Task: estimate the DFT-HSE06 result for the point defect Tl(Si) in diamond cubic Si (space group #227) (most stable configuration of each charge state).
Answer: trap level E_t − E_v (0/-1) 0.20 eV, dε(0/-1)/dP, referenced to the VBM -3 meV/GPa and shift per unit pressure of the (0/-1) trap depth measured from the conduction band edge, E_C − E_T -14 meV/GPa
In experiments on Si (Fd-3m), the defect level above the valence band is 0.26 eV (for Tl, 300 K, acceptor).

Task: estimate the DFT-HSE06 result for Sb on Sr's site in Aurivillius-phase SrBi2Ta2O9 (space group Cmc21) (remark: the host's gap is unsure).
Answer: trap level E_t − E_v (+3/+1) 1.35 eV and trap depth E_c − E_t (+3/+1) 2.43 eV